Calculated properties

Calculations on FrCu<sub>3</sub>S<sub>2</sub> (P-3m1) with PET-MAD-S 1.6 (machine-learned potential) (remark: doubtful: it relaxed to a cell whose proportions differ from the given one's by over 8%) yield a bulk elastic modulus of 12 GPa.

Experiment gives AlN (Fm-3m) a bulk modulus of 221 GPa (rocksalt). Calculations on AlN (Fm-3m) with PET-OMAD-S (machine-learned potential) yield a bulk elastic modulus of 252 GPa.

Calculations on PTeS (C2/m) with GGA-PBEsol (remark: doubtful: the cell is unstable against strain in DFT) yield a bulk elastic modulus of 29 GPa.

With PET-MAD-S 1.6 (machine-learned potential), we obtain for Ge<sub>8</sub>SSe<sub>3</sub>Te<sub>4</sub> (R-3m) a bulk elastic modulus of 55 GPa.

With MACE-MPA-0 (machine-learned potential), we obtain for Sr<sub>3</sub>Zn<sub>2</sub>P<sub>4</sub> (C2/m) a bulk elastic modulus of 52 GPa.

With PET-OMat-S (machine-learned potential), we obtain for Ir4Bi3SbP4 (P1) a bulk elastic modulus of 133 GPa.

Calculations on AuGaTe<sub>2</sub> (P1) with r2SCAN meta-GGA (remark: doubtful: it relaxed to a cell whose proportions differ from the given one's by over 8%) yield a bulk elastic modulus of 16 GPa.

With r2SCAN meta-GGA, we obtain for BaSr<sub>2</sub>S<sub>3</sub> (P-3m1) a bulk elastic modulus of 49 GPa.

Calculations on Zr4CdGa (I422) with GGA-PBEsol yield a bulk elastic modulus of 109 GPa.

With HSE06 hybrid DFT, we obtain for In<sub>2</sub>AlNSb<sub>2</sub> (P3m1) a bulk elastic modulus of 58 GPa.

With GGA-PBEsol, we obtain for SrCaMgAsBi (Cmc2<sub>1</sub>) a bulk elastic modulus of 38 GPa.

Calculations on MoNi (P4/mmm) with HISS yield a bulk elastic modulus of 278 GPa.

With MACE-MPA-0 (machine-learned potential), we obtain for Ga<sub>2</sub>Sb<sub>2</sub>TeS<sub>3</sub>Se<sub>2</sub> (P1) a bulk elastic modulus of 13 GPa.

Calculations on YTi<sub>2</sub>Ru<sub>3</sub> (P4/mmm) with PET-OMat-S (machine-learned potential) yield a bulk elastic modulus of 163 GPa.

Calculations on AgZr<sub>4</sub>InC<sub>2</sub> (P-6m2) with PET-MAD-S 1.6 (machine-learned potential) yield a bulk elastic modulus of 109 GPa.

With PET-OMAD-S (machine-learned potential), we obtain for MgZnCdSe<sub>2</sub>Te (Cm) a bulk elastic modulus of 47 GPa.